First-principles data

| compound | space group | system | theory | remark | surface energy [J/m²] |
|---|---|---|---|---|---|
| LaNi2Rh3 | No. 191 | (10-11) slab, non-spin-polarized | r2SCAN | - | 2.0 |
| HfSe | No. 187 | (10-12) slab | r2SCAN | - | 1.4 |
| BiHgO2Cl | No. 11 | (101) slab | r2SCAN+rVV10 | - | 0.5 |
| Ba2GaTaO6 | No. 225 | (311) slab | r2SCAN | may be polar | 1.9 |
| ordered Sn0.5Si0.5Se2 | No. 82 | (100) slab | r2SCAN+rVV10 | - | 0.5 |
| Li2TeCl6 | P-31m | (10-11) surface | r2SCAN+rVV10 | - | 0.2 |
| TiVN | No. 119 | (001) slab | r2SCAN | - | 2.0 |
| Ca2LaMoO5N | No. 4 | (100) slab | r2SCAN | - | 0.8 |
| Ta35WN18 | No. 1 | (100) slab | r2SCAN | - | 2.9 |
| CdSi2As3I | No. 40 | (010) slab | r2SCAN+rVV10 | - | 0.2 |
| Zr2C | No. 166 | (10-17) slab | r2SCAN+rVV10 | - | 2.1 |
| Mg3Si2Te6 | No. 163 | (10-10) slab | r2SCAN | - | 0.3 |
| Mg4NiV3P16O48 | No. 2 | (-111) slab | r2SCAN+U | - | 0.9 |
| Hf9N8Te8 | R-3m | (10-14) surface | r2SCAN | perhaps lowered by a distortion | 0.5 |
| KBaHfWO5N | Imm2 | (110) surface | r2SCAN | - | 1.2 |
| CsBiO2 | R-3 | (3-1-21) surface | r2SCAN+rVV10 | - | 0.2 |